Calculated properties

Within rev-vdW-DF2, HCHO adsorbate on Ru(0001) predosed with 1.3 dmbd per square nanometre (1.59 nm² cell, dmbd: 2,3-dimethylbutadiene) (remark: this method missed its lab check on clean surfaces) is found to have an adsorption energy E_ads (negative = bound) of -1.47 eV.
Within r2SCAN+rVV10//rev-vdW-DF2, CO adsorbed on Mo(321) precovered with 18.9 O per nm² (1.11 nm² cell) (remark: the same calculation in rev-vdW-DF2 missed its lab check on clean surfaces; the surface itself rearranges; the layer rearranges into a higher form than its reference, and a lower one may exist; an adsorbed state may be short-lived; the layer has a lower arrangement that the search missed; may include a further rebuilding of the surface) is found to have an adsorption energy E_ads (negative = bound) of -0.99 eV and a coverage-induced change in adsorption energy from the clean surface (positive if weaker) of 1.43 eV.
Within HSE06-D3//r2SCAN+rVV10, Ru(EtCp)2 adsorbed on amorphous HfO2 with 6.7 F per nm² (0.84 intact molecules per nm²) (remark: not checked against measurements; one small patch, and a learned potential made the glass; the surface is metastable, as it has a lower form) is found to have an adsorption energy (negative if bound) of -1.60 eV.
Ir(hfac)(CO)2 adsorbed on Ir(211) precovered with 7.7 O per nm² (1.82 nm² cell, hfac: hexafluoroacetylacetonate) was studied in optB88-vdW//rev-vdW-DF2 (remark: the same calculation in rev-vdW-DF2 missed its lab check on clean surfaces), where its adsorption energy E_ads (negative = bound) equals -1.64 eV.
Within r2SCAN+rVV10, Zr[N(CH3)2]4 adsorbed on the clean (111) surface of Pd (0.95 intact molecules per nm²) (remark: this method missed its lab check) is found to have an adsorption energy (negative if bound) of -3.80 eV.
atomic Cl adsorbed on Si-terminated C54-TiSi2(111) precovered with 1.7 C6H6 per nm² (cell cross-section 1.82 nm^2) was studied in r2SCAN+rVV10//rev-vdW-DF2 (remark: the same calculation in rev-vdW-DF2 missed its lab check on clean surfaces), where its adsorption energy E_ads (negative = bound) equals -3.38 eV.
Si2H6 adsorbed on the Ru/Si-terminated (110) facet of RuSi with CsCl-type structure at an Si precoverage of 14.4 per nm² (cell cross-section 0.97 nm^2) was studied in optB88-vdW//rev-vdW-DF2 (remark: the same calculation in rev-vdW-DF2 missed its lab check on clean surfaces), where its adsorption energy E_ads (negative = bound) equals -0.46 eV.
Within r2SCAN+rVV10//rev-vdW-DF2, CH3 on the Si-terminated tetragonal MoSi2(112) surface at an initial I coverage of 5.6 atoms/nm² (cell cross-section 1.24 nm^2) (remark: the same calculation in rev-vdW-DF2 missed its lab check on clean surfaces; the surface itself rearranges; the search may have missed a lower arrangement of the layer) is found to have an adsorption energy E_ads (negative = bound) of -2.02 eV and a coverage-induced change in adsorption energy from the clean surface (positive if weaker) of 0.78 eV.